Simulation summary

tin tungsten oxide Sn₃WO₆ in #15, (100) slab, slab: large by the study of adsorption in HSE06 (starting from r2SCAN's structures) → adsorption energy of H by HSE06 0.30 eV
In₂TeS₂ in #109 by r2SCAN+rVV10, without spin-orbit coupling, at 300 K → density-of-states mass of the electrons 0.24 mₑ, density-of-states mass of the holes 8.90 mₑ
palladium germanide Pd₅Ge₂ in #15, H at an interstitial site (Hᵢ) by r²SCAN → binding energy of one added H atom -0.09 eV, volume that one added H atom takes up 3.2 Å³, change of the cell's net moment with one H atom added 0.00 μB
barium superoxide (Ba(O₂)₂) in #15 by r²SCAN → formation energy -1.21 eV/atom